DFT results

crystal, space group, system, measured, functional, remark, result
Cd2HgSeTe2, I-4m2, -, -, PBEsol+D3, -, bulk modulus B 51 GPa
KLaSn2O6, P4/mmm, +1% biaxial strain in the (001) plane, -, DFT-PBEsol, -, average volume per atom 13.6 Å^3/atom
orthorhombic Pd2Au, "Immm, no. 71", -, -, DFT-PBE, without LO-TO splitting, highest phonon wavenumber at q = 0 (without LO–TO splitting) 169 cm⁻¹
trigonal ordered Sc0.5Al0.5N, "P3m1, no. 156", at a pressure of 6 GPa, -, DFT-HSE06, -, theoretical smallest direct gap 4.537 eV
hexagonal CaHgOS, "P63mc, no. 186", -, -, mBJ, -, electron band mass 0.34 m0
trigonal SnGeCO, "P3m1, no. 156", -, -, PW91, -, theoretical VBM–CBM gap 0.00 eV
tetragonal aluminum orthophosphate, "I-4, no. 82", under biaxial strain of -0.75% in the (001) plane, -, GLLB-SC, doubtful, hole effective mass (harmonic mean over directions) 5.671 m0
tetragonal TaNb2BiO10, "P-4, no. 81", -, -, DFT-PBE, doubtful: it includes the strain energy of another functional's geometry, ΔHf -2.11 eV per atom
cubic Au3Ge, "Fm-3m, no. 225", -, -, PET-OMAD-S (machine-learned potential), -, average volume per atom 17.4 Å^3/atom
SrTiO3, R3m, -, "SrTiO3 (cubic perovskite, Pm-3m): smallest direct gap 3.75 eV", WC, -, theoretical smallest direct gap 2.313 eV
hexagonal TaMoS2Te2, "P-6m2, no. 187", -, -, DFT-PBE, doubtful: it includes the strain energy of another functional's geometry, ΔHf -0.62 eV per atom
LiBiO3, R-3c, -2% biaxial strain in the (0001) plane, -, DFT-PBEsol, -, electron band mass 0.55 m0
tetragonal ordered AlP0.25Sb0.25As0.5, "I-4, no. 82", under biaxial strain of +2.4% in the (001) plane, -, DFT-PBEsol, -, average volume per atom 24.2 Å^3/atom
orthorhombic Ga2AlBP4, "Pmm2, no. 25", -, -, r2SCAN+D3(BJ), -, theoretical smallest direct gap 1.784 eV
W2CrO9, P-3m1, -, -, MACE-MPA-0 (machine-learned potential), without LO-TO splitting, highest phonon wavenumber at q = 0 (without LO–TO splitting) 972 cm⁻¹
tetragonal Re2MoO9, "P4/mmm, no. 123", -, -, DFT-PBE, -, unit-cell parameter a 3.799 Å; c-axis lattice parameter 11.41 Å; density ρ 6.173 g cm⁻³; average nearest-neighbor distance ⟨dNN⟩ 1.890 Å; shortest center-to-vertex distance in the Re coordination polyhedron 1.870 Å; longest Re bond length in the first coordination shell 1.904 Å
trigonal TiTaNbC3, "P3m1, no. 156", -, -, PET-OMat-S (machine-learned potential), -, average volume per atom 11.0 Å^3/atom
orthorhombic gadolinium scandate, "Pnma, no. 62", "ε = +1.6% along [010], all other strain components zero", -, DFT-PBEsol, -, average nearest-neighbor distance ⟨dNN⟩ 2.128 Å; shortest center-to-vertex distance in the Gd coordination polyhedron 2.258 Å; longest Gd bond length in the first coordination shell 2.913 Å
hexagonal B2NSb, "P-6m2, no. 187", -, -, rev-vdW-DF2, doubtful, lowest zone-centre optic mode frequency (negative when imaginary) -327.0 cm⁻¹
orthorhombic MoMnO4, "Cmmm, no. 65", at a pressure of 5 GPa, -, DFT (LDA), -, magnetization M 0.38 Bohr magnetons per atom
tetragonal ordered Ba0.5Sr0.5TiO3, "P4/mmm, no. 123", -, -, WC, doubtful: it includes the strain energy of another functional's geometry, ΔHf -3.37 eV per atom
monoclinic ZrSnS2Se2, "Cm, no. 8", under biaxial strain of -1.2% in the (100) plane, -, r2SCAN+D3(BJ), -, unit-cell parameter a 13.66 Å; length of lattice vector b 3.683 Å; c-axis lattice parameter 6.455 Å; density ρ 4.914 g cm⁻³; average nearest-neighbor distance ⟨dNN⟩ 2.591 Å; shortest center-to-vertex distance in the Se coordination polyhedron 2.664 Å
cubic tin, "Fm-3m, no. 225", -, -, MACE-MPA-0 (machine-learned potential), -, ΔE (vs. P63/mmc phase) 64.69 meV/atom
KNbO3, Pm-3m, -1.2% uniaxial strain along [111], -, DFT-r2SCAN, -, theoretical smallest direct gap 2.569 eV
Pb, Im-3m, -, -, DFT-PBEsol, doubtful: the cell is unstable against strain in DFT, C11 31.34 GPa; C12 53.95 GPa; C44 20.52 GPa
orthorhombic MnFeCoNi, "Pmm2, no. 25", under biaxial strain of +1.6% in the (001) plane, -, DFT-PBEsol, -, unit-cell parameter a 2.476 Å; length of lattice vector b 3.530 Å; c-axis lattice parameter 4.846 Å; density ρ 8.955 g cm⁻³; average nearest-neighbor distance ⟨dNN⟩ 2.379 Å; shortest center-to-vertex distance in the Co coordination polyhedron 2.391 Å
Fe2CoPt, Pmm2, -, -, DFT-PBE, -, DOS within ~0.4 eV of EF 0.693 states/eV per atom; spin polarization near the Fermi level -53.05 %; maximum site-projected spin moment 2.883 μ_B
SrCaTi2O6, P4/mmm, on the lattice of BaCaTi2O6, -, optB86b-vdW, -, electron band mass 0.58 m0
trigonal AlGa2As3, "P3m1, no. 156", -, -, DFT-r2SCAN, without LO-TO splitting, highest phonon wavenumber at q = 0 (without LO–TO splitting) 371 cm⁻¹
monoclinic ordered W0.8Mo0.2C, "Cm, no. 8", uniaxial strain ε = -1% along [010], -, DFT-r2SCAN, -, average volume per atom 10.4 Å^3/atom
monoclinic AgIn, "C2/m, no. 12", under biaxial strain of +1.5% in the (001) plane, -, DFT-PBEsol, without LO-TO splitting, highest phonon wavenumber at q = 0 (without LO–TO splitting) 161 cm⁻¹
rhombohedral SmYFe6, "R3m, no. 160", -, -, DFT-PBE, -, average volume per atom 15.5 Å^3/atom